## a-Al2O3 slab with 7.2 surface OH per nm², MoOCl4 adsorbed on a full inhibitor layer of butylphosphonic acid (bound by BuPO3H2 + OH* → PC4H10O3* + H2O; 5.4 per nm²), less one molecule per cell,, 1.11 nm² slab cell, gas phase at 10 Pa
transition-state theory on optB88-vdW//r2SCAN+rVV10 results
remark: not checked against measurements; one patch of a glass that a learned potential made; the reference layer relaxed to a lower form; the slab has a lower form; with estimated vibrations
log10 θ_mol,eq (fractional, non-reactive) at 400 °C: -5.3

## amorphous InGaZnO4 (cooled at 3 K/ps), Zn atom (bonded to 4 O at 1.95 to 2.02 Å), defect-free, quenched sample 7
LAK on r2SCAN geometries results
remark: such values missed their lab check; a learned potential made the glass
QCC C_Q for Zn-67: 9.9 MHz

## one Al atom on free-standing monolayer 1T-HfSe2 with one Se vacancy in the upper face, where it lands from above
r2SCAN+rVV10 results
net Bader charge of Al: 0.58 e
Hirshfeld spin moment of Al: 0.49 μ_B
net magnetic moment (spin): 1 μ_B
shortest Al–Se interatomic distance: 2.58 Å
shortest Al–Hf interatomic distance: 3.01 Å

## β-ZrF4(100) bearing one additional ZrF4 unit, ligand transfer F* + Hhfac → hfac* + HF, which hands hfac to the added Zr atom (originally bonded to 6 F), cell area 1.54 nm²
r2SCAN+rVV10 results
remark: not checked against measurements; includes a rearrangement after desorption
energy of the desorbed gaseous product relative to its adsorbed state: -0.35 eV

## (OH + H)/AlN(10-10) (one Al-OH bond per top Al, one N-H bond per top N), Mo atom (in ClMoO2; bonded to 2 O and Cl, and to 2 O of the surface) of the adsorbed product of the step O-H* + MoO2Cl2 → O-MoO2Cl* + HCl, 1.08 nm⁻² coverage
PBEsol ΔSCF on r2SCAN+rVV10 geometries results
remark: its lab check passed, but had no case like this; the surface is metastable, as it has a lower form; its calibration, in a metal, may not carry over; the product may have lower forms; less sure, as electrons probably drifted into a level that the hole pulls down; functionals disagree widely; less sure for a transition metal in a compound
Mo 3d5/2 XPS binding energy referred to the vacuum level of the surface before adsorption and calibrated to a single measured peak: 236.82 eV

## isolated neutral Mn–Pt diatomic system, lowest-energy state found, with respect to the isolated atoms
scalar-relativistic LDA results
remark: not checked against measurements
interatomic potential energy U(r) at r = 0.7 Å: 719.8 eV
interatomic potential energy U(r) at r = 0.8 Å: 407.1 eV
interatomic potential energy U(r) at r = 0.9 Å: 237.9 eV

## CH2C(O)CC(CH)O adsorbate on Ir(211)
rev-vdW-DF2 results
remark: this method missed its lab check
formation energy relative to CH4(g), H2O(g) and H2(g): 5.01 eV

## a-HfO2 slab with 6.7 surface OH per nm², reaction O-H* + Hf(NMe2)4 → O-Hf(NMe2)3* + HNMe2 (Hf(NMe2)4 = tetrakis(dimethylamido)hafnium) at a full inhibitor layer of aniline (bound by aniline + OH* → C6H6N* + H2O; 4.2 per nm²), supercell area of 1.19 nm²
r2SCAN+rVV10 results
remark: a surface atom is drawn up, over an unknown barrier; an unconfirmed saddle; one patch of a glass that a learned potential made
transition-state H–N distance (reacting atoms): 1.64 Å
transition-state Hf–O distance (reacting atoms): 2.65 Å
transition-state O–H distance (reacting atoms): 1.05 Å
transition-state Hf–N distance (reacting atoms): 2.18 Å

## isolated slab with 8 metal-atom layers built from bulk P21/c Hf0.5Zr0.5O2 in the (-101) orientation, alternating Hf/Zr layers, coverage of 3 H2O per 35 Å² surface cell on each side
r2SCAN+rVV10 results
remark: not checked against measurements
average bond length of 3-fold coordinated surface O: 2.09 Å
⟨q_Bader⟩ of surface O_3c: -1.30 e
mean surface M–(μ_1-OH) distance: 2.11 Å
average Bader charge of surface OH bonded to 1 cation: -0.68 e
average bond length d_avg between surface OH and its 2 coordinating cations: 2.13 Å
average Bader charge on surface OH groups coordinated to 2 metal atoms: -0.68 e

## α-quartz silicon dioxide, oxygen-site phosphorus, spin-polarized, total moment 1 μB at charge state +4 and 0 μB at charge state +3, not the lowest-energy structure but a metastable one at charge state +3
r2SCAN results
remark: it has rearranged away from the named sites; one charge is never the lowest (negative U); a lower electronic state was found; an unsure charge correction; such barriers missed their lab check, and real ones can be far lower
Marcus activation energy for electron capture by the defect in charge state +4: 2.09 eV
hole capture barrier Eb (classical, CCD, initial charge state q = +3): 0.42 eV
Eb (Marcus), hole capture, q = +3: 0.40 eV

## amorphous In-Ga-Zn-O (In:Ga:Zn = 1:2:1), metal with the most spin at an O vacancy (charge +1)
HSE06 on r2SCAN geometries results
remark: not checked against measurements; a learned potential made the glass; this method's Ga and In couplings were 30 to 70% too small in two measured radicals; the isotropic part lacks core polarization; such forms are almost never the stable ones; some sites may ionize in a larger cell
isotropic ¹¹⁵In hyperfine coupling (mean over 8 sites where that is In): 4842 MHz
isotropic part of the ¹¹⁵In hyperfine tensor (lowest across 8 sites where the atom concerned is In): 1623 MHz
isotropic hyperfine coupling constant (hfcc) of indium-115, maximum for the 8 sites in which that atom is indium: 7539 MHz
scatter (1σ) of the isotropic ¹¹⁵In hyperfine coupling (over 8 sites where that is In): 1892 MHz

## CsCl-type RuAl(110) / C (12.7 atoms/nm²) / CsCl-type RuAl(110) stack, written bottom/top, parallel close-packed rows
PBEsol results
remark: the same calculation in r2SCAN missed its lab check; an idealized interface; the parted faces rebuild; a lower structure may exist
work of separation W_sep at the weakest plane: 3.71 J m-2

## bare (100) face of TiN, HfCl4 adsorbed on a full inhibitor layer of trimethoxy(propyl)silane (bound by Si(nPr)(OMe)3 → SiC5H13O2* + CH3O*; 1.7 per nm²), supercell area of 1.78 nm²
r2SCAN+rVV10 results
remark: its electronic state is in doubt
nearest-neighbour distance from the molecule's Cl to inhibitor H: 2.82 Å
h(Hf) of the precursor above the uppermost heavy atom of the unperturbed layer: 2.5 Å
total Bader charge of the adsorbed molecule: -0.27 e

## CoCp2 adsorbed on β-Si3N4(0001) with 6.0 OH and 6.0 NH per nm², molecular adsorption, coverage 0.67 nm⁻²
rev-vdW-DF2//r2SCAN+rVV10 results
remark: not checked against measurements; the surface is metastable, as it has a lower form
binding energy to the surface (negative if bound): -0.50 eV

## amorphous In-Ga-Zn oxide (In:Ga:Zn = 2:1:1), O atom (bonded to 2 In and 1 Ga; 3.24 Å from the defect) at interstitial H (charge -1; as H on metal; nearest metals Ga at 1.6 Å, Zn at 2.4 Å, In at 2.7 Å, In at 3.3 Å and In at 3.3 Å)
r2SCAN results
remark: not checked against measurements; a learned potential made the glass; usually not the lowest form at this charge; without the cell's charged background, about 0.2 eV higher per unit of positive charge; with the core hole its sign may differ
initial-state chemical shift of the O 1s binding energy from its mean in the defect-free film: -0.27 eV
defect-induced initial-state shift in the O 1s binding energy of the same atom: -0.33 eV

## pristine Ru(0001), Si atom (bonded to N and 3 C) of intact adsorbed SiMe3(NMe2), 0.99 nm⁻² coverage
RPBE ΔSCF on r2SCAN+rVV10 geometries results
remark: its lab check passed, but had no case like this; the hole is probably overscreened in this small cell
Si 2p3/2 core-level binding energy relative to EF (calibrated against one experimental peak): 101.09 eV

## P on Al sites at the (211) twin boundary in θ-CuAl2, substitutional at the most open Al site, one solute per 0.74 nm²
r2SCAN results
remark: not checked against measurements
segregation energy E_seg (zero: solute substituting in bulk CuAl2, negative: bound): 0.16 eV

## bare Cu(110), reaction SiMe3(NMe2) → SiMe3* + NMe2* (SiMe3(NMe2) = (dimethylamino)trimethylsilane), 1.08 nm² cell
optB88-vdW//r2SCAN+rVV10 results
remark: r2SCAN+rVV10 missed its lab check on barriers; a lower path may exist
ΔE‡ (from the adsorbed state): 1.59 eV
transition-state energy relative to the separated reactants: 0.55 eV

## the reaction MoF* → Mo* + F* on Mo(111)
rev-vdW-DF2 results
remark: this method missed its lab check
activation energy from the adsorbed reactant: 0.48 eV

## lutetium-doped ZrO2 in the polar Pca2_1 phase, Lu on 6.25% of cation sites with compensating V_O on 1.56% of O sites, (001) film, -2% biaxial strain, Zr30Lu2O63 SQS cell, single domain, axis 1 = long axis, axis 3 ∥ P (fluorite reference)
PBEsol results
remark: not checked against measurements
piezoelectric stress coefficient e31: -0.38 C/m²
piezoelectric stress coefficient e32: -1.75 C/m²
piezoelectric stress coefficient e15: 0.02 C/m²
piezoelectric stress coefficient e24: 0.89 C/m²

## one Na atom on a free-standing 1H-MoS2 monolayer with an S tetravacancy, two adjacent sites vacant in both the top and bottom faces
RPBE on r2SCAN+rVV10 geometries results
remark: not checked against measurements
penetration barrier through the sheet from the landing site: 4.11 eV

## H-terminated Si(100)-(2×1) (one H per dimer atom), O atom (in C3CoNO4; bonded to N, and to Si of the surface) of reacted Co(CO)3(NO) (inserted into a surface Si-Si bond), 0.85 nm⁻² coverage
PBEsol ΔSCF on r2SCAN+rVV10 geometries results
remark: not checked against measurements; other products may be lower; less sure, as electrons probably drifted into a level that the hole pulls down
ΔBE(O 1s) vs. O bonded to N in Co(CO)3(NO)(g): -3.81 eV

## solution-phase reaction HF + Si(GeH3)3(SiH2OH) → SiH2F(OH) + SiH(GeH3)3 (solvent: water), undissociated species, c = 1 mol/L, pure H2O as implicit solvent only
ωB97M-V/C-PCM//B3LYP-D4 results
remark: checked against only a few measurements
G(products) − G(reactants) at 25 °C: -139.7 kJ/mol

## silver incorporated at one Si lattice site 0.5 Å beneath the Si-terminated (112) surface of WSi2 (tetragonal)
rev-vdW-DF2 results
h_Ag above the clean-surface top atomic plane: 0.10 Å
Ag off-centering distance: 0.62 Å
shortest Ag–Si distance: 2.57 Å
shortest Ag–W distance: 2.89 Å
net Bader charge of Ag: -0.18 e
largest host-lattice atomic displacement u_max: 0.16 Å

## amorphous In-Ga-Zn-O (In:Ga:Zn = 3:2:1), O atom (bonded to 1 In, 1 Ga and 2 Zn; 2.99 Å from the defect) at an O vacancy holding one H (charge -1; as H on metal; the missing O was bonded to 2 In and 2 Ga; nearest metals Ga at 2.0 Å, In at 2.1 Å, In at 2.2 Å, Ga at 2.2 Å and In at 3.5 Å)
LAK on r2SCAN geometries results
remark: such values missed their lab check; a learned potential made the glass; metals trap two of the electrons, and in HSE06 such forms are almost never as stable as charge +1
C_Q (e²qQ/h) of ¹⁷O: -3.47 MHz

## a-Ta2O5 slab with 4.7 surface OH per nm², reaction C3H9Si* + H2 → C3H10Si + H* at a full inhibitor layer of (dimethylamino)trimethylsilane (bound by SiMe3(NMe2) + H* → SiC3H9* + C2H7N; 3.9 per nm²), supercell area of 1.27 nm²
r2SCAN+rVV10 results
remark: this method missed its lab check on layers' densities and losses; one patch of a glass that a learned potential made; the slab has a lower form
ΔE‡ (from the adsorbed state): 2.34 eV
transition-state energy relative to the separated reactants: 2.28 eV
energy change of reaction from isolated reactants to adsorbed products: 0.91 eV
reaction energy from the separated reactants to the separated products: 1.45 eV
net reaction energy with reactants and products at infinite separation and the surface annealed: 1.33 eV
energy cost of desorbing the volatile by-product: 0.54 eV

## reaction AlCl* + H* → Al* + HCl* on Al-terminated γ-TiAl(110)
rev-vdW-DF2 results
Al-Cl bond length in the transition state (breaking bond): 2.65 Å
Cl-H bond length in the transition state (forming bond): 1.45 Å
magnitude of the imaginary frequency at the transition state in the rigid-slab approximation: 221 cm⁻¹
q_ads(TS), net Bader charge: -0.32 e
zero-point energy correction to the forward activation energy: -0.09 eV

## scission of surface-bound Sc(C2H5)Cl2 into surface-bound ScCl2 and C2H5 on the Al/Sc termination of Al3Sc(111)
rev-vdW-DF2 results
remark: a stray imaginary mode, so a lower structure may lie near
Sc-C bond length in the transition state (breaking bond): 3.22 Å
magnitude of the imaginary frequency at the transition state in the rigid-slab approximation: 143 cm⁻¹
q_ads(TS), net Bader charge: -0.76 e
zero-point energy correction to the forward activation energy: -0.03 eV

## the reaction MoH* → Mo* + H* on Si-terminated tetragonal MoSi2(112)
optB88-vdW//rev-vdW-DF2 results
remark: this method puts whole depositions too far uphill
ΔrE for separately adsorbed species: -0.14 eV

## gas-phase reaction AlH2(acac) → AlH(CH3C(O)CHC(CH2)O) + H2, acac: acetylacetonate
PBE0-D3(BJ) results
abs(ν_imag) at the TS: 1003 cm⁻¹
C-H bond length in the transition state (breaking bond): 1.559 Å
Al-H bond length in the transition state (breaking bond): 1.824 Å
forming H–H bond length in the transition state: 0.996 Å

## 6-atom tin nucleus on the clean distorted cubic TaN(100) surface, most stable 3D or vertical isomer
PBEsol results
remark: a soft, vacancy-free slab, unlike the real crystal
shortest intracluster Sn–Sn distance: 2.93 Å
d_min(N_surf): 2.76 Å
Σq_Bader over the cluster atoms: -0.60 e
Hirshfeld-partitioned net spin moment on the supported cluster: 0.0 μ_B
adhesion energy relative to the free cluster frozen in its supported geometry (positive = bound): 6.23 eV

## TiOsP (P-62m), r2SCAN-optimized geometry
PBEsol results
ρ₀λ product along a (constant mean free path approximation): 28.4 ×10⁻¹⁶ Ω m²
resistivity–mean free path product for transport along c, constant-λ approximation: 7.64 ×10⁻¹⁶ Ω m²
ρ×λ figure of merit (constant mean free path, from the isotropic average of the conductivity tensor): 14.9 ×10⁻¹⁶ Ω m²